{"formula": "CdGeTeO6", "sg": "P312, trigonal", "xc": "MACE-MPA-0 (machine-learned potential)", "ΔHf [eV atom⁻¹]": -1.46}
{"formula": "TiAlN", "sg": "I-4m2, tetragonal", "xc": "DFT-PBEsol", "lowest ω_opt(Γ) (< 0 if imaginary) [cm⁻¹]": 144.6}
{"formula": "titanium monosilicide (TiSi)", "sg": "Cmcm, orthorhombic", "xc": "DFT-HSE06", "remark": "doubtful: it includes the strain energy of another functional's geometry", "ΔHf [eV atom⁻¹]": -0.82, "measured": "TiSi (Pnma): formation enthalpy = -164.6 kJ/mol (298 K)"}
{"formula": "In7P3As4", "sg": "R3, rhombohedral", "xc": "DFT-HSE06", "computed width of the largest electronic gap close to EF [eV]": 0.785, "computed gap between the highest occupied and lowest unoccupied levels [eV]": 0.785}
{"formula": "Fe2CoNi3(100) surface", "sg": "Cmmm, orthorhombic", "case": "slab thickness = 3.5 Å", "xc": "DFT-PBEsol", "work function [eV]": 4.71}
{"formula": "IrPt2Al3", "sg": "I4/mmm, tetragonal", "case": "neutral missing aluminum atom (next to 4 Al, 4 Ir and 4 Pt), supercell size: 24 atoms", "xc": "DFT-PBEsol", "remark": "doubtful", "mean density of states in a window of roughly ±0.4 eV centred on EF [states/eV per atom]": 0.232}
{"formula": "Cd3ZnS2Te2", "sg": "P3m1, trigonal", "case": "neutral cadmium-on-tellurium antisite defect (next to 4 Cd), 32-atom simulation cell, with respect to the elemental phases", "xc": "PET-OMat-S (machine-learned potential)", "formation energy E_f [eV]": 2.36}
{"formula": "ordered Mg0.25Hg0.75Te(11-20) surface", "sg": "R3m, rhombohedral", "case": "slab thickness = 9.2 Å", "xc": "DFT-PBEsol", "ionization potential (IP) [eV]": 5.11}